Simulation summary

| Crystal | Symmetry | Theory | Logarithmic mean energy of the phonons that couple in r2SCAN [meV] | London penetration depth without defects in r2SCAN [nm] | Coherence length without defects [nm] | Spread of the superconducting gap over the Fermi surface in r2SCAN [%] | Product of λ and the phonons' mean square energy in r2SCAN [meV²] |
|---|---|---|---|---|---|---|---|
| zirconium nitride Zr5N4 | Cmmm, No. 65 | r2SCAN | 21.7 | 70 | 17 | 37 | 935 |